Compound  Symmetry  Case  Theory  Result  observed
trigonal Ta$_{4}$MoSe$_{10}$  P$\bar{3}$m1, No. 164  -  r2SCAN+rVV10  density 8.13 g/cm3; signed distance to the hull of all other phases (positive above) 58 meV/atom; crystal binding energy relative to isolated atoms 5.23 eV/atom; DOS at the Fermi level 0.46 per eV per atom  -
rutile TiO$_{2}$  -  -  r2SCAN+U  static dielectric constant 162  static permittivity 173 (rutile, single crystal, along the principal crystal axis)
orthorhombic TbNiSi$_{2}$  Cmcm, No. 63  (001) surface plane, NM calculation  r2SCAN  work function φ 4.1 eV  -
orthorhombic GeTe$_{2}$  Pna2$_{1}$, No. 33  NM calculation  r2SCAN+rVV10  atomic volume 33 A^3/atom  -